First-principles data

defect chalcopyrite CdAl2Te4(110) surface [I-4, #82] | r²SCAN (remark: may be polar) | specific surface energy: 0.48 J m-2
monoclinic SbTeSe3(001) surface [P21/m, #11] | r²SCAN+rVV10 (remark: perhaps lowered by a distortion) | specific surface energy: 0.17 J m-2
hexagonal Ba4Ta2O9(10-11) surface [P-62m, #189] | r²SCAN | specific surface energy: 0.71 J m-2
trigonal NaGeSbTe3(10-12) surface [P3m1, #156] | r²SCAN | specific surface energy: 0.19 J m-2
CaGdPd2As2 [P63/mmc], (11-28) surface | r²SCAN | specific surface energy: 1.04 J m-2
tetragonal AgCuZnGeTe4(110) surface [I-4, #82] | r²SCAN+rVV10 (remark: perhaps lowered by a distortion) | specific surface energy: 0.48 J m-2
rhombohedral Dy4P3(01-15) surface [R-3m, #166] | r²SCAN | specific surface energy: 1.00 J m-2
tetragonal MgGa2SnN4(112) surface [I-42m, #121] | r²SCAN+rVV10 (remark: may be polar) | specific surface energy: 2.25 J m-2
monoclinic Pa3Au4Zn2(001) surface [C2/m, #12] | r²SCAN+rVV10 | specific surface energy: 1.67 J m-2
kesterite Ag2ZnSnTe4(100) surface | r²SCAN+rVV10 (remark: perhaps lowered by a distortion) | specific surface energy: 0.53 J m-2
orthorhombic LaInO3 [Pnma], (001) surface | r²SCAN | specific surface energy: 1.23 J m-2
stannite Cu2HgSiTe4 [I-42m], (103) surface | r²SCAN | specific surface energy: 0.38 J m-2
tetragonal AgCuCdSiSe4(001) surface [I-4, #82] | r²SCAN | specific surface energy: 0.27 J m-2
orthorhombic ZrCoGe(201) surface [Pnma, #62] | r²SCAN | specific surface energy: 2.01 J m-2
rhombohedral Mn2AlCr3S8(01-12) surface [R-3m, #166] | r²SCAN (remark: may be polar) | specific surface energy: 0.86 J m-2
tetragonal La2Ni4CuSb3(100) surface [P-4m2, #115], non-spin-polarized | r²SCAN | specific surface energy: 1.21 J m-2
monoclinic Tb2SnSe4(001) surface [P2/m, #10] | r²SCAN (remark: may be polar) | specific surface energy: 0.65 J m-2
tetragonal Cu2TeS(111) surface [P-4m2, #115] | r²SCAN | specific surface energy: 0.47 J m-2
monoclinic ScNb3O9(10-1) surface [P21/m, #11] | r²SCAN | specific surface energy: 0.53 J m-2
cubic Y2Co2O7(111) surface [Fd-3m, #227] | r²SCAN (remark: may be polar) | specific surface energy: 1.16 J m-2
orthorhombic MnPd6Zn5(021) surface [Cmmm, #65] | r²SCAN | specific surface energy: 1.64 J m-2
monoclinic CdGa4As4S(001) surface [Cm, #8] | r²SCAN | specific surface energy: 0.76 J m-2
kesterite Cu2BeSnS4(101) surface | r²SCAN (remark: may be polar) | specific surface energy: 0.59 J m-2
triclinic In5Te(02-1) surface [P-1, #2] | r²SCAN+rVV10 | specific surface energy: 0.51 J m-2